Calculated properties

Q: What does rev-vdW-DF2 give for AlFI₂* → AlI₂* + F* on the Al-terminated Al₃Ti(110) surface?
A: The Al-F distance in the transition state (breaking bond) is 3.13 Å, the magnitude of the transition state's imaginary frequency (rigid slab) is 114 cm-1, the net Bader charge on the adsorbate in the transition state is -1.60 e and the zero-point correction to the forward barrier is -0.02 eV.

Task: estimate the rev-vdW-DF2 result for diffusion of the Co vacancy in bulk CoSi2 (remark: the same calculation in r2SCAN missed its lab check).
Answer: migration barrier 2.40 eV

Task: estimate the TASK result for O vacancy with added N near the amorphous HfO₂/amorphous In₃GaZn₂O₈ interface (depth in a-In₃GaZn₂O₈ = 6.4 Å, relative to interface 1) (remark: one site in one model; shallow levels aren't counted; includes a wider rearrangement of the stack).
Answer: stable charge with the Fermi level at the VBM of amorphous In3GaZn2O8 3 e and stable charge with the Fermi level at the CBM of amorphous In3GaZn2O8 -1 e

Q: What does DFT (r2SCAN) give for the As_N-P_N complex in wurtzite gallium nitride (q = 0) (remark: such values missed their lab check, which had only other elements)?
A: The initial-state Ga 2p binding-energy shift from the perfect crystal (one atom 1.5 Å from the defect's centre) is 0.16 eV, the initial-state Ga 2p binding-energy shift from the perfect crystal (mean over 2 atoms 2.7 Å from the defect's centre) is 0.11 eV, the initial-state Ga 2p binding-energy shift from the perfect crystal (mean over 2 atoms 2.8 Å from the defect's centre) is 0.13 eV, the initial-state Ga 2p binding-energy shift from the perfect crystal (mean over 2 atoms 3.6 Å from the defect's centre) is 0.12 eV and the initial-state Ga 2p binding-energy shift from the perfect crystal (mean over 2 atoms 3.7 Å from the defect's centre) is 0.08 eV.